First-principles data

Q: What does r²SCAN give for LaPt4Au (F-43m)?
A: The nearest neighbours (Pt–Pt) is 2.68 Å, the nearest neighbours (Pt–Au) is 3.16 Å and the nearest neighbours (La–Pt) is 3.17 Å.

Task: estimate the r²SCAN result for TlCuHg2F8 (P-1).
Answer: formation energy -1.71 eV/atom